GGA-PBEsol run on CoNiAl [P3m1] finished: density of states within about 0.2 eV of the Fermi energy = 1.068 states/eV per atom, ⟨vF⟩ = 2.116 10⁵ m/s, near-EF spin polarization = -35.93 %, maximum local spin moment = 1.087 μ_B
GGA-PBEsol run on MgZrRuIn [P4mm], (110) surface plane, 6.9 Å thin film finished: density of states within about 0.2 eV of the Fermi energy = 0.788 states/eV per atom
LDA run on face-centered cubic gold finished: density of states within about 0.2 eV of the Fermi energy = 0.296 states/eV per atom, ⟨vF⟩ = 13.10 10⁵ m/s
GGA-PBEsol run on Ta3CN2 [Amm2], (010) surface, 13.7 Å film finished: density of states within about 0.2 eV of the Fermi energy = 0.377 states/eV per atom